CsSrBrCl2 [P4mm, tetragonal] / rev-vdW-DF2 / formation energy per atom -2.4 eV per atom
copper germanium telluride (Cu2GeTe3) [Imm2, orthorhombic], (100) slab, t_film = 8.5 Å / r2SCAN (remark: doubtful: it includes the strain energy of another functional's geometry) / surface energy σ 0.3 J/m^2
InAl2Sb3 [P1] / LDA / computed largest Eg near the Fermi energy 0.626 eV / computed occupied-unoccupied gap 0.626 eV
YIrCoSi2 [I-4m2], (100) surface, 9.9 Å film / PBEsol / electronic DOS in a window of about ±0.2 eV centered on the Fermi energy 0.666 states/eV per atom
rock salt yttrium(III) phosphide [Fm-3m, cubic], substitutional Zr on the Y site, 6.25% Zr-doped / PBEsol / electronic DOS in a window of about ±0.4 eV centered on the Fermi energy 0.138 states/eV per atom
LaGeSi [I-4m2], (100) surface, 4.3 Å film / r2SCAN (remark: doubtful: it includes the strain energy of another functional's geometry) / surface energy σ 1.0 J/m^2
Ni6CuIn5 [Pmm2] / PBE (remark: doubtful: it includes the strain energy of another functional's geometry) / formation energy per atom -0.1 eV per atom
Ga2AlAs2Sb [P3m1, trigonal], substitutional Sn on the Al site, sublattice concentration 1/4 / LDA / energy of substitution 1.3 eV
KFe2S3 [Cmcm, orthorhombic], (110) slab, t_film = 20.0 Å / LDA (remark: doubtful) / work function Φ 3.8 eV
CoCuAl2 [P4/mmm, tetragonal], (110) slab, t_film = 4.0 Å / PBE / computed energy band gap 0.0 eV
Nb2Te3S, sheet / PBEsol / formation energy per atom -0.6 eV per atom
trilithium antimonide (Li3Sb) [Fm-3m, cubic], substitutional Pb on the Li site (next to 8 Li), 16.7% Pb-doped / PBE / cell parameter a 6.884 Å / ⟨d⟩ from the doped site to its 8 NNs 2.991 Å / lattice volume change on a per-atom basis 15.79 %
SnCuO2 [P4mm, tetragonal], substitutional Cd on the Cu site, sublattice concentration 1/8 / LDA (remark: doubtful: it includes the strain energy of another functional's geometry) / energy of substitution -1.1 eV
GaAl7As8 [C2/m], neutral Al interstitial, 32-atom cell / PBEsol / maximum host-atom displacement 0.473 Å
CdMnS2 [R3m], In substituting for Mn, 14.3% In / revPBE / net spin magnetization integrated over the cell 29.07 Bohr magnetons / largest local magnetic moment (spin contribution) 4.492 Bohr magnetons
Ta3Ti [Cmmm, orthorhombic], (010) slab, t_film = 9.3 Å / revPBE / electronic DOS in a window of about ±0.2 eV centered on the Fermi energy 1.769 states/eV per atom
PtPdGeSi [Pmn2_1, orthorhombic], (100) slab, t_film = 7.2 Å / PBE / electronic DOS in a window of about ±0.2 eV centered on the Fermi energy 0.400 states/eV per atom
ordered InP0.5As0.25Sb0.25 [R3m, rhombohedral], neutral vacant P site (site 2 of 2), 32 atoms/cell / PBE (remark: doubtful) / net spin magnetization integrated over the cell 0.482 Bohr magnetons / largest local magnetic moment (spin contribution) 0.049 Bohr magnetons
HfNiSi [F-43m] / PBEsol / volume 16 Å^3/atom
Sn2RhVTe6, atomically thin sheet / r2SCAN / net spin moment 0.2 μB per atom
RuNiGe2 [P2_1, monoclinic], (100) slab, t_film = 9.5 Å / PET-OMat-S (machine-learned potential) / surface energy σ 1.3 J/m^2
ordered NiGe0.5Si0.5 [P2_1/m, monoclinic] / PBEsol / volume 12 Å^3/atom
HfThSi2O8 [I-4m2], (100) surface, 10.3 Å film / r²SCAN+rVV10 / valence band maximum below the vacuum level 7.3 eV
ordered In0.2Ga0.8As [Imm2, orthorhombic] / PBE+D3(BJ) / computed energy band gap 0.0 eV [measured: In0.2Ga0.8As (alloy, F-43m): band gap 1.13 eV (film, 300 K, direct, epitaxial single crystal on (100) GaAs, n = 1e17 to 1e18 cm-3, electroreflectance)]